Within r2SCAN+rVV10, monoclinic CsBSe2 [C2/c] is found to have a density of 4.39 g/cm³, an energy above competing phases of 21 meV/atom and a cohesive energy of 3.91 eV/atom.

Within r²SCAN, cubic calcium platinum germanide CaPt4Ge12 [Im-3] is found to have a density of 8.66 g/cm³, a cohesive energy of 4.52 eV/atom and a states at Fermi level of 0.473 per eV per atom.

Li2In3 [P-3m1] was studied in r²SCAN, where its density equals 5.60 g/cm³, its cohesive energy equals 2.30 eV/atom and its states at Fermi level equals 0.356 per eV per atom.

As measured, LiRhTiO4 (spinel, Fd-3m) has a density of 4.94 g/cm³ (X-ray). orthorhombic lithium rhodium titanium oxide LiRhTiO4 [Imma] was studied in r2SCAN+rVV10, where its density equals 5.03 g/cm³, its energy above competing phases equals 11 meV/atom and its cohesive energy equals 5.69 eV/atom.

cubic calcium lanthanum bismuth telluride CaLa3Bi3Te [Pm-3m] (NSP calculation) was studied in r²SCAN, where its density equals 6.99 g/cm³, its cohesive energy equals 4.25 eV/atom and its states at Fermi level equals 0.158 per eV per atom.

orthorhombic Nb6Cu4Ga3 intermetallic [P212121] was studied in r²SCAN, where its density equals 8.70 g/cm³, its energy above competing phases equals 19 meV/atom and its states at Fermi level equals 0.58 per eV per atom.

rhombohedral rubidium potassium tantalum oxide RbKTa2O6 [R3m] was studied in r²SCAN, where its density equals 7.45 g/cm³, its energy above competing phases equals 13 meV/atom and its cohesive energy equals 6.33 eV/atom.

orthorhombic LiSbSi2O6 [Pbcn] was studied in r²SCAN, where its density equals 3.65 g/cm³, its energy above competing phases equals 27 meV/atom and its cohesive energy equals 5.56 eV/atom.

Within r²SCAN, tetragonal Mg2Pd5CdPb2 intermetallic [P4mm] is found to have a density of 10.30 g/cm³, an energy above competing phases of 65 meV/atom, a cohesive energy of 3.50 eV/atom and a states at Fermi level of 0.37 per eV per atom.

Within r²SCAN, orthorhombic PrPtCd4 intermetallic [Cmcm] is found to have a density of 9.39 g/cm³, an energy above competing phases of 51 meV/atom and a states at Fermi level of 0.60 per eV per atom.

Measurements on Ag2HgI4 (α (tetragonal)) find a density of 6.02 g/cm³. Within r2SCAN+rVV10, tetragonal silver mercuric iodide [P-42m] is found to have a density of 5.98 g/cm³, an energy above competing phases of 9 meV/atom and a cohesive energy of 2.13 eV/atom.

Within r²SCAN, orthorhombic lanthanum nickel rhodium silicide LaNi2Rh2Si [Cmmm] is found to have a density of 8.83 g/cm³, an energy above competing phases of 19 meV/atom, a cohesive energy of 5.49 eV/atom and a states at Fermi level of 0.57 per eV per atom.

Within r²SCAN, tetragonal La4Lu intermetallic [I4/m] is found to have a density of 6.75 g/cm³, a cohesive energy of 3.98 eV/atom and a states at Fermi level of 1.37 per eV per atom.

hexagonal YNi2Be3 intermetallic [P6/mmm] was studied in r2SCAN+rVV10, where its density equals 5.33 g/cm³, its energy above competing phases equals 33 meV/atom, its cohesive energy equals 4.63 eV/atom and its states at Fermi level equals 0.42 per eV per atom.

monoclinic silver(I) tellurite [Cm] was studied in r²SCAN, where its density equals 7.00 g/cm³ and its cohesive energy equals 3.37 eV/atom.

Within r²SCAN, trigonal strontium lead antimonide SrPb2Sb2 [P-3m1] is found to have a density of 6.72 g/cm³, an energy above competing phases of 18 meV/atom and a cohesive energy of 3.06 eV/atom.

Experimentally, NiSi (orthorhombic, Pnma) has a density of 5.97 g/cm³ (calculated from X-ray lattice constants). B2 NiSi [Pm-3m] was studied in r²SCAN, where its density equals 6.57 g/cm³, its energy above competing phases equals 239 meV/atom, its cohesive energy equals 4.90 eV/atom and its states at Fermi level equals 0.21 per eV per atom.

Within r²SCAN, KAg3O2 [Ima2] is found to have a density of 6.04 g/cm³, an energy above competing phases of 15 meV/atom and a cohesive energy of 3.04 eV/atom.

hexagonal Li3CaCu2 intermetallic [P6/mmm] was studied in r²SCAN, where its density equals 2.91 g/cm³, its energy above competing phases equals 87 meV/atom, its cohesive energy equals 2.40 eV/atom and its states at Fermi level equals 0.39 per eV per atom.

tetragonal calcium nickel nitride [P4/mmm] was studied in r²SCAN, where its density equals 4.22 g/cm³ and its cohesive energy equals 4.57 eV/atom.

Within rev-vdW-DF2, rhombohedral In2Se2S [R3m] is found to have a density of 5.28 g/cm³.

Cu15Si4-type Li15Ge4 was studied in r²SCAN, where its density equals 2.16 g/cm³, its energy above competing phases equals -11 meV/atom, its cohesive energy equals 2.42 eV/atom and its states at Fermi level equals 0.33 per eV per atom.

Within r2SCAN+rVV10, trigonal Li2SiCl6 [P-31m] is found to have a density of 2.48 g/cm³, an energy above competing phases of 213 meV/atom and a cohesive energy of 3.34 eV/atom.

tetragonal barium gold sulfide BaAu2S2 [I41/amd] was studied in r²SCAN, where its density equals 7.30 g/cm³, its energy above competing phases equals -59 meV/atom and its cohesive energy equals 4.06 eV/atom.

tetragonal cerium iridium arsenide CeIr3As [P4mm] was studied in GGA-PBE, where its density equals 14.37 g/cm³, its energy above competing phases equals 30 meV/atom, its cohesive energy equals 6.46 eV/atom and its states at Fermi level equals 0.71 per eV per atom.

tetragonal lithium ruthenium phosphide Li2RuP2 [P4/mbm] was studied in r²SCAN, where its density equals 4.25 g/cm³, its energy above competing phases equals 47 meV/atom, its cohesive energy equals 3.96 eV/atom and its states at Fermi level equals 0.20 per eV per atom.

Within r2SCAN+rVV10, monoclinic SrS4O13 [C2/c] is found to have a density of 2.70 g/cm³, an energy above competing phases of 28 meV/atom and a cohesive energy of 4.47 eV/atom.

cubic lithium beryllium germanide LiBeGe [F-43m] was studied in GGA-PBE, where its density equals 3.51 g/cm³, its energy above competing phases equals 162 meV/atom, its cohesive energy equals 3.05 eV/atom and its states at Fermi level equals 0.34 per eV per atom.

hexagonal potassium tin arsenide KSnAs [P63mc] was studied in r2SCAN+rVV10, where its density equals 4.11 g/cm³, its energy above competing phases equals 24 meV/atom and its cohesive energy equals 2.96 eV/atom.

Experimentally, BaMg2Pb2 (CaBe2Ge2 type, P4/nmm) has a density of 6.5 g/cm³ (measured density). tetragonal BaMg2Pb2 intermetallic [I4/mmm] was studied in r²SCAN, where its density equals 6.40 g/cm³, its energy above competing phases equals 10 meV/atom, its cohesive energy equals 2.72 eV/atom and its states at Fermi level equals 0.37 per eV per atom.

Experiment gives CdPo (sphalerite, F-43m) a density of 7.2 g/cm³. Within r²SCAN, tetragonal cadmium polonide [P42/mnm] is found to have a density of 6.58 g/cm³, an energy above competing phases of 45 meV/atom and a cohesive energy of 1.94 eV/atom.

tetragonal PaHfPt4 intermetallic [I4mm] was studied in r²SCAN, where its density equals 17.72 g/cm³, its cohesive energy equals 7.06 eV/atom and its states at Fermi level equals 0.332 per eV per atom.